Simulation summary

With SOGGA, we obtain for a (0001) slab of Pd4Sc3Mg2 (roughly 9 angstroms thick, using the ordered phase's crystallographic axes, outermost scandium atoms replaced by hafnium) a work function φ of 2.99 eV. With WC, we obtain for the (100) facet of tetragonal Cu3Au4 (I4/mmm, tetragonal) (4.4 Å thick film) a work function φ of 4.70 eV. With HSE06, we obtain for a (110) slab of Pd2Sr3Ge4 (roughly 8 angstroms thick, using the ordered phase's crystallographic axes, outermost palladium atoms replaced by nickel) a work function φ of 3.38 eV. Calculations on the (100) surface of Mn2GaGe (I4mm) (5.4 Å film) with r2SCAN (remark: doubtful) yield a work function φ of 4.24 eV. With optB86b-vdW, we obtain for the (101) surface of Mg3AuAg2 (P4/mmm) (9.3 Å film) a work function φ of 3.83 eV. With HISS, we obtain for the (10-10) facet of trigonal Pd2IrTe6 (P-31m, trigonal) (18.5 Å thick film) a work function φ of 4.96 eV. With r2SCAN, we obtain for Si substituting for Ga (site 1 of 3) in a sheet of Ga3InSe4 (with 16.7% silicon) (remark: doubtful) a work function φ of 3.92 eV. With HSE06, we obtain for the (100) facet of orthorhombic Pd3Pt4 (Immm, orthorhombic) (5.5 Å thick film) a work function φ of 5.47 eV. Calculations on the (110) facet of tetragonal Pt4Mo5 (I4/mmm, tetragonal) (17.7 Å thick film) with HISS yield a work function φ of 4.55 eV. With PBEsol, we obtain for the (100) facet of tetragonal AgAuHf (P4/nmm, tetragonal) (5.1 Å thick film) a work function φ of 4.03 eV. Calculations on the (110) facet of cubic PtCoSi (F-43m, cubic) (3.9 Å thick film) with PBEsol yield a work function φ of 5.09 eV. Calculations on the (110) facet of tetragonal CuSrGe (I4_1md, tetragonal) (6.1 Å thick film) with r2SCAN+D3(BJ) yield a work function φ of 3.43 eV. Calculations on the (100) facet of tetragonal Au5MgSr (I-4m2, tetragonal) (10.7 Å thick film) with HSE12 yield a work function φ of 4.24 eV. Calculations on the (111) facet of cubic In2La6N (Fm-3m, cubic) (11.6 Å thick film) with PBEsol yield a work function φ of 3.05 eV. With HSE03, we obtain for a sheet of InSb2Te4 (R-3m) (2 layers) a work function φ of 4.60 eV. Calculations on the (100) facet of tetragonal NiPt4Co4 (I4/mmm, tetragonal) (7.9 Å thick film) with LDA yield a work function φ of 5.27 eV. With PBEsol, we obtain for the (110) surface of Mo4Cr (I4/m) (14.6 Å film) a work function φ of 4.08 eV. With r2SCAN, we obtain for the (001) facet of tetragonal Pt2Fe (I4_1/amd, tetragonal) (23.0 Å thick film) a work function φ of 5.19 eV. Calculations on the (100) facet of tetragonal GaAu2La2 (P4/mbm, tetragonal) (3.9 Å thick film) with r2SCAN+SOC yield a work function φ of 3.53 eV. Calculations on the (100) facet of tetragonal AgCa2 (I4/mcm, tetragonal) (14.8 Å thick film) with HSEsol+SOC yield a work function φ of 2.61 eV. With r2SCAN+SOC, we obtain for the (110) facet of cubic ZnIrTaMg (F-43m, cubic) (13.3 Å thick film) a work function φ of 4.41 eV. With r2SCAN, we obtain for the (11-20) facet of rhombohedral Ga3InLa4 (R-3m, rhombohedral) (5.3 Å thick film) (remark: doubtful: the cells may differ in a second way, such as a distortion that only some of them made, so their differences needn't come from the stated change) a work function φ of 2.88 eV. With TM, we obtain for the (100) facet of tetragonal NiIr (I4_1/amd, tetragonal) (7.3 Å thick film) a work function φ of 5.33 eV. Calculations on a (11-20) slab of La4N2O (roughly 9 angstroms thick, using the ordered phase's crystallographic axes) with HSE06 yield a work function φ of 2.52 eV. Calculations on the (110) facet of orthorhombic zirconium monogermanide (ZrGe) (Pnma, orthorhombic) (6.8 Å thick film) with HSE06 yield a work function φ of 3.62 eV. With r2SCAN+SOC, we obtain for the (0001) surface of Mg2Sc2Ag3 (R-3m) (14.2 Å film) a work function φ of 3.70 eV. With PBEsol, we obtain for the (010) facet of orthorhombic Al2InSb3 (Imm2, orthorhombic) (6.7 Å thick film) a work function φ of 4.87 eV. Calculations on Cr substituting for vanadium in a sheet of VZrHfS6 (1 out of 4) with r2SCAN yield a work function φ of 6.55 eV. With BEEF-vdW, we obtain for the (010) surface of Ba2Cu3O5 (Immm) (7.9 Å film) a work function φ of 4.13 eV. With HSE06, we obtain for the (101) surface of Mg4GaSn (P4/mmm) (11.4 Å film) a work function φ of 3.72 eV. Calculations on the (11-20) facet of hexagonal SnTiScN (P6_3mc, hexagonal) (7.9 Å thick film) with GAM yield a work function φ of 3.34 eV. With vdW-DF2, we obtain for the (010) facet of orthorhombic CoNbAs (Pnma, orthorhombic) (7.4 Å thick film) a work function φ of 4.65 eV.